formula, symmetry, system, theory, remark, result
surface-fluorinated monoclinic HfO2(001) bearing 7.6 bridging fluorine atoms per square nanometer, -, "O atom (bonded to C) of intact adsorbed CO, at a coverage of 0.95/nm²", r2SCAN on r2SCAN+rVV10 geometries, "one of several forms of this termination; the surface is metastable, as it has a lower form", Bader effective charge of oxygen in the ground state -1.10 e
hydroxylated wurtzite ZnO(0001) surface with 5.6 OH per nm² in bridge sites, -, "surface O atom (bonded to H and Zn, and to Ga of the adsorbate; 0.6 Å above the adsorbate-free surface's top heavy atom) beside the adsorbed product of the step O-H* + GaCl3 → O-GaCl2* + HCl, at a coverage of 0.92/nm²", r2SCAN on r2SCAN+rVV10 geometries, the slab has an unscreened polarization field; the product may have lower forms, "Bader effective charge of oxygen in the ground state -1.29 e; final-state Bader charge of O, including the core-hole charge -0.81 e"
romarchite (SnO), -, "F_O–N_O complex, charge state 0", r²SCAN, -, "Q_O (Bader, single atom at r = 4.2 Å from the defect centre) -1.32 e; average Bader charge of 2 O atoms 4.8 Å from the defect center -1.32 e; average Bader charge of 2 O atoms 4.9 Å from the defect center -1.31 e"
"Si(100)-(2×1), with one F on each dimer atom", -, "O atom (in O2Ru; bonded to Ru) of reacted RuO4 (split into O2Ru (on Si) and 2 × O (on Si)), coverage 0.85 per nm²", r2SCAN on r2SCAN+rVV10 geometries, other products may be lower, Bader effective charge of oxygen in the ground state -0.56 e
bare monoclinic ZrO2(-111), -, "O atom (bonded to C, and to Zr of the surface; O-C 1.16 Å, O-surface Zr 2.49 Å; one of 2 alike) of intact adsorbed dicobalt hexacarbonyl tert-butylacetylene, coverage 0.75 per nm²", r2SCAN on r2SCAN+rVV10 geometries, "at best metastable, as a reacted form is lower; less sure, as electrons probably drifted into a level that the hole pulls down", "final-state Bader charge of O, including the core-hole charge -0.75 e; adsorbate's uptake of Bader electrons in response to core ionisation (overstates the charge transfer) 0.13"
bixbyite In2O3, No. 206, "Zn_In–Zn_In complex, charge 0, on the In site with 6 O at 2.13 to 2.23 Å, atom: O with 1 O at 1.52 Å, 1 Zn at 2.06 Å and 2 In at 2.43 to 2.45 Å, 2.1 Å from the defect", r²SCAN, -, ground-state partial charge on oxygen from Bader analysis -0.72 e; O Bader charge variation ΔQ with respect to the perfect lattice 0.57 e
"hydroxylated α-Al2O3(0001), with 15.3 bridging OH per nm²", -, "surface O atom (bonded to H and 2 Al, and to Hf of the adsorbate; donating 2 H bonds to O; 0.1 Å above the adsorbate-free surface's top heavy atom) beside the adsorbed product of the step O-H* + HfI4 → O-HfI3* + HI, coverage 0.73 per nm²", r2SCAN on r2SCAN+rVV10 geometries, the product may have lower forms, "Bader effective charge of oxygen in the ground state -1.49 e; final-state Bader charge of O, including the core-hole charge -0.93 e"
monoclinic HfO2(010) sandwiched between Mo(110) electrodes with 5.6 additional O atoms/nm², -, O atom (bonded to 2 Hf at 2.08 Å and 2 Mo at 2.27 to 2.41 Å; 2.4 Å from the defect's centre; 1.9 Å into the monoclinic HfO2(010) from the electrode's outer plane) at an O vacancy (4.3 Å into the monoclinic HfO2(010) from the electrode's outer plane) in a stack, r²SCAN, one small model of the interface; a lower structure may be missing, "Bader atomic charge Q_B(O) in the electronic ground state -1.33 e; change in the atom's electron count on creating its core hole, for bands within about 1 eV of the Fermi level -0.01"
α-cristobalite SiO2(101) with 4.9 Q³ silanols/nm², -, "surface O atom (bonded to Si, and to Ga of the adsorbate; 0.4 Å below the adsorbate-free surface's top heavy atom) beside the adsorbed product of the step O-GaCl2* + Sb(SiMe3)3 → O-GaCl(Sb(SiMe3)2)* + SiMe3Cl (earlier: GaCl3 monomer binds at O-H and loses Cl as HCl), at a coverage of 0.61/nm²", r2SCAN on r2SCAN+rVV10 geometries, the product may have lower forms, Bader effective charge of oxygen in the ground state -1.48 e
In0.5Ga0.5As(110) (clean surface), -, "O atom (bonded to C) of intact adsorbed CO, at a coverage of 0.69/nm²", r2SCAN on r2SCAN+rVV10 geometries, "the alloy is an ordered stand-in; less sure, as electrons probably drifted into a level that the hole pulls down", "final-state Bader charge of O, including the core-hole charge -0.69 e; adsorbate's uptake of Bader electrons in response to core ionisation (overstates the charge transfer) 0.81"
hydroxyl-covered hexagonal La2O3(0001) bearing 10.0 OH groups per square nanometer, -, "surface O atom (bonded to 3 La, and to Ti of the adsorbate; 1.0 Å below the adsorbate-free surface's top heavy atom) beside the adsorbed product of the step O-H* + TiCl4 → O-TiCl3* + HCl, at a coverage of 0.83/nm²", r2SCAN on r2SCAN+rVV10 geometries, "one of several forms of this termination; the surface is metastable, as it has a lower form; the product may have lower forms; a little less sure, as it converged slowly", "final-state Bader charge of O, including the core-hole charge -0.76 e"
AlN(0001) with 0.75 ML OH and 0.25 ML H2O together capping every top Al atom, -, "surface O atom (bonded to Al, and to B of the adsorbate; level with the adsorbate-free surface's top heavy atom) beside intact adsorbed BCl3, at a coverage of 1.00/nm²", r2SCAN on r2SCAN+rVV10 geometries, "the slab has an unscreened polarization field; the surface is metastable, as it has a lower form; a bond of the surface opens", "Bader effective charge of oxygen in the ground state -1.64 e; final-state Bader charge of O, including the core-hole charge -0.93 e"
rhombohedral AlLaO3, No. 167, "F_O–H_i complex, charge state 0", r²SCAN, -, "Q_O (Bader, single atom at r = 2.7 Å from the defect centre) -1.56 e; Q_O (Bader, single atom at r = 2.8 Å from the defect centre) -1.55 e; average Bader charge of 2 O atoms 2.9 Å from the defect center -1.53 e; average Bader charge of 2 La atoms 3.0 Å from the defect center 2.17 e; Q_O (Bader, single atom at r = 3.2 Å from the defect centre) -1.54 e; Q_La (Bader, single atom at r = 4.6 Å from the defect centre) 2.13 e"
ordered Hf0.5Zr0.5O2, No. 7, "Al_Hf–Ti_Hf complex, ferroelectric orthorhombic phase with alternating (001) planes of Hf and Zr, q = -1", r²SCAN, -, "average Bader charge of 2 O atoms 2.9 Å from the defect center -1.30 e; Q_O (Bader, single atom at r = 3.2 Å from the defect centre) -1.41 e; average Bader charge of 2 O atoms 3.5 Å from the defect center -1.29 e; Bader charge on a single O atom at 3.7 Å from the defect centre, the lower of 2 distinct values there -1.39 e; net Bader charge of one oxygen atom located 3.7 Å from the center of the defect, for the higher-valued of 2 kinds of site there -1.26 e; Q_Hf (Bader, single atom at r = 4.3 Å from the defect centre) 2.64 e"
TaB2, P6/mmm, "O migration by the interstitial mechanism, at the highest saddle for diffusion in three dimensions, O next to 2 B and 3 Ta", r²SCAN, "the real crystal is probably full of vacancies, unlike this ideal one", Bader charge on O -1.30 e; Bader atomic volume of oxygen 7.5 Å^3
clean Ge(100)-p(2×2) surface with asymmetric dimers, -, "O atom (bonded to C, and to Ge of the surface) of intact adsorbed CF3COOH, at a coverage of 0.78/nm²", r2SCAN on r2SCAN+rVV10 geometries, -, "Bader effective charge of oxygen in the ground state -1.17 e; final-state Bader charge of O, including the core-hole charge -0.71 e; adsorbate's uptake of Bader electrons in response to core ionisation (overstates the charge transfer) 0.46"
TiN(111) with a full NH adlayer extending the nitrogen sublattice, -, "O atom (in C4H10AlO; bonded to C and Al; accepting an H bond from N) of the adsorbed product of the step N-H* + AlMe2(OiPr) → N-AlMe(OiPr)* + CH4, at a coverage of 1.08/nm²", r2SCAN on r2SCAN+rVV10 geometries, an idealized termination; the product may have lower forms, Bader effective charge of oxygen in the ground state -1.38 e
MgO(100) (clean surface), -, "surface O atom (bonded to 5 Mg, and to B of the adsorbate; 0.2 Å above the adsorbate-free surface's top heavy atom) beside intact adsorbed BF3, at a coverage of 0.71/nm²", r2SCAN on r2SCAN+rVV10 geometries, -, "Bader effective charge of oxygen in the ground state -1.67 e; final-state Bader charge of O, including the core-hole charge -0.95 e"